Simulation summary

r²SCAN on HSE06 geometries gives the lithium–lithium complex (Li_Mg–Li_Mg) in MgO [Fm-3m] (charge state 0, spin S = 1, roughly D2h local symmetry) (remark: HSE06, which gave the structure, may spread the hole too far) a net spin magnetization summed over all Li sites of -0.01 electrons, a net spin magnetization summed over all Mg sites of -0.04 electrons and a net spin magnetization summed over all O sites of 2.04 electrons.

DD-PBE0 on HSE06 geometries gives the nitrogen–lithium complex (N_O–Li_i) in wurtzite ZnO (+1 charge state, S = 1/2, symmetry close to Cs) a net spin magnetization summed over all Li sites of 0.00 electrons, a net spin magnetization summed over all N sites of 0.73 electrons, a net spin magnetization summed over all O sites of 0.16 electrons and a net spin magnetization summed over all Zn sites of 0.11 electrons.

r²SCAN on HSE06 geometries gives the platinum–lithium complex (Pt_Si–Li_i) in diamond cubic Si [Fd-3m] (charge q = -1, electron spin 1, symmetry ≈ Cs) (remark: the ground state is unsure; sensitive to the k-mesh) a net spin magnetization summed over all Li sites of 0.04 electrons, a net spin magnetization summed over all Pt sites of 0.45 electrons and a net spin magnetization summed over all Si sites of 1.52 electrons.